HSE06 ΔSCF on r²SCAN+rVV10 geometries predicts that a C atom (in C7H11HfO2; bonded to H, 2 C and Hf; one of 4 alike) of the adsorbed product of the step O-Hf(MeCp)2(OMe)* + H2O → O-Hf(MeCp)(OH)(OMe)* + MeCpH (earlier: Hf(MeCp)2Me(OMe) binds at O-H and loses Me as CH4) on low-cristobalite SiO2 (101) facet terminated by single silanols at 4.9/nm² (coverage 0.61 per nm²) (remark: its lab check passed, but had no case like this; the product may have lower forms) has a core-level C 1s binding energy (from the vacuum level of the adsorbate-free surface, calibrated to one measured line) of 290.51 eV.
rev-vdW-DF2 gives the reaction Ru(tmm)(CO)3* → Ru(tmm)(CO)2* + CO* on Ru(0001) (tmm: trimethylenemethane) (remark: the saddle is mainly another motion than the bond's breaking) a Ru-C distance in the transition state (breaking bond) of 2.22 Å, a magnitude of the transition state's imaginary frequency (rigid slab) of 83 cm-1, a net Bader charge on the adsorbate in the transition state of -0.94 e and a zero-point correction to the forward barrier of 0.03 eV.
r2SCAN meta-GGA predicts that a periodically ordered alloy containing 1 Y_Al per 8 Al lattice sites in aluminum nitride (P6_3mc, no. 186) (wurtzite structure, neutral Al7YN8 cell of symmetry P3m1, in shear on (10-10) along [-12-10], other stresses relaxed) has a distance between the Al-N neighbours that the load stretches most (at 0% shear strain) of 1.961 Å, a distance between the Al-N neighbours that the load stretches most (at 1.4% shear strain) of 1.965 Å, a distance between the Al-N neighbours that the load stretches most (at 3.5% shear strain) of 1.971 Å, a distance between the Al-N neighbours that the load stretches most (at 7% shear strain) of 1.983 Å, a distance between the Al-N neighbours that the load stretches most (at 10.5% shear strain) of 1.999 Å and a distance between the Al-N neighbours that the load stretches most (at 14% shear strain) of 2.019 Å.
Experiment gives Ni3C (hexagonal, R-3c) a formation enthalpy of 36 kJ/mol (298 K). RPBE//rev-vdW-DF2 predicts that Ni3C (R-3c) (remark: not checked against measurements) has a formation energy of 0.1 eV per atom.